Calculated properties

At the r2SCAN meta-GGA level, neutral Ni on the Ga site (Ni_Ga) in tetragonal Ga2NiCo2IrFe2 (P-4m2) (32-site supercell, all Δμ = 0 relative to the elemental phases) (remark: doubtful: it includes the strain energy of another functional's geometry) shows a defect formation enthalpy ΔHf of 0.7 eV.
At the r2SCAN+SOC level, the orthorhombic In4IrLa(001) surface (Pmma) (7.4 Å thick) shows an E_vac − EF of 3.5 eV.
At the r2SCAN meta-GGA level, a neutral N interstitial (N_i) in trigonal Ta3TiC2Sn2 (P3m1) (32-atom supercell) shows a density of states within about 0.4 eV of the Fermi energy of 0.444 states/eV per atom.
According to HSE06 hybrid DFT, LiCaInF6 (P3) has a unit-cell parameter a of 5.691 angstrom, a lattice constant c of 3.556 angstrom, a mass density of 4.592 g/cm^3, a mean distance to the closest neighbouring atom of 2.168 angstrom and an average bond length from Li to its 6 closest atoms of 2.155 angstrom.
According to r2SCAN meta-GGA, a Pb dopant on a Si site (Pb_Si) in modified spinel magnesium orthosilicate (1/8 substitution) (remark: doubtful: the cell isn't fully relaxed) has a substitutional energy of 7.2 eV.
According to SCAN+rVV10, a 2D sheet of monoclinic V2MgCl6 (C2/m) (1 monolayer) (remark: not the ground state) has a largest on-site spin moment of 2.658 μ_B.
According to r2SCAN meta-GGA, a (0001) slab of Co3Cr (around 8 angstroms thick, outermost cobalt swapped out for nickel) (remark: doubtful: the cells may be in different spin or electronic states, so their differences needn't come from the stated change) has a density of states within about 0.2 eV of the Fermi energy of 1.113 states/eV per atom, a spin polarisation in the vicinity of the Fermi level of 15.93 % and a largest on-site spin moment of 2.691 μ_B.
According to HSE06 hybrid DFT, Zr3IrRh2Zn3 (P-62m) (remark: doubtful: it includes the strain energy of another functional's geometry) has a ΔHf of -0.7 eV/atom.
At the MACE-MPA-0 (machine-learned potential) level, TiPtIn (P-62m) shows an isotropic shear modulus μ (Hill approximation) of 40.68 GPa, an E_Hill of 111.4 GPa, an elastic constant C11 of 226.2 GPa, an elastic constant C12 of 143.0 GPa, an elastic constant C13 of 117.3 GPa and an elastic constant C33 of 138.8 GPa.
According to HSE06 hybrid DFT, the tetragonal Zn3Be2SSe4(100) surface (I-4m2) (7.6 Å thick) has an ionization potential (IP) of 6.2 eV.
According to r2SCAN meta-GGA, NaHgPS4 (I-4) has a reciprocal of the direction-averaged inverse hole effective mass of 1.581 m0.
According to LDA (VWN), cubic MnK2H6 (Fm-3m) has a theoretical energy band gap of 2.0 eV.
At the HSE06 hybrid DFT level, a neutral O vacancy (site 3 of 5) in ScAgH4Cr2O10 (P-1) (36-atom cell) (remark: doubtful: differences from other cells or methods may come from unequal k-meshes, smearings or other settings) shows a largest on-site spin moment of 0.824 μ_B.
At the r2SCAN+SOC level, a neutral missing Ag atom (v_Ag) in monoclinic AuAgS2 (P21/c) (32-site supercell, all Δμ = 0 relative to the elemental phases) (remark: doubtful: it includes the strain energy of another functional's geometry) shows a defect formation enthalpy ΔHf of 1.1 eV.
According to MACE-MPA-0 (machine-learned potential), tetragonal Cu4Ac4O4SeS3 (I4mm) has a bulk modulus of 70 GPa.
At the HSE06 hybrid DFT level, Ta substituting for Ti in ScTiNi4Al2 (P4/mmm) (1 in 4) shows a substitutional energy of 0.5 eV.